Simulation summary

When Ti4RuAu (P4/mmm) is calculated with SCAN (remark: doubtful: it includes the strain energy of another functional's geometry), the energy of formation is -0.56 eV per atom.
As measured, HgF (I4/mmm) has a formation enthalpy of -246.2 kJ/mol (298 K). When HgF (F-43m) is calculated with r2SCAN+D3(BJ), the energy of formation is -0.88 eV per atom.
We ran r²SCAN on Rh3Ni2Cu (P3m1) (remark: doubtful: it includes the strain energy of another functional's geometry) and found that its energy of formation is 0.08 eV per atom.
We ran HSE06 on Zr2CoPdSi2 (C2/m) and found that its energy of formation is -0.83 eV per atom.
We ran AM05 on CaIn2Bi (P4/mmm) (remark: doubtful: it includes the strain energy of another functional's geometry) and found that its energy of formation is -0.40 eV per atom.
We ran r²SCAN on Re3VS4Te4 (R3m) and found that its energy of formation is -0.54 eV per atom.
When BeAsP (Pna21) is calculated with PET-OMAD-S (machine-learned potential), the energy of formation is -0.20 eV per atom.
We ran r2SCAN+SOC on MgCd2Sc6Ga3 (C2/m) and found that its energy of formation is -0.46 eV per atom.
When K2AcBiTe4 (P2/m) is calculated with r2SCAN-L (remark: doubtful: it includes the strain energy of another functional's geometry), the energy of formation is -1.20 eV per atom.
When PdAuGa2 (P4/mmm) is calculated with RPA@r2SCAN, the energy of formation is -0.32 eV per atom.
When InAl3PBi3 (Pmm2) is calculated with PBEsol, the energy of formation is 0.00 eV per atom.
We ran HSE06 on CoPd2 (Cmcm) and found that its energy of formation is -0.36 eV per atom.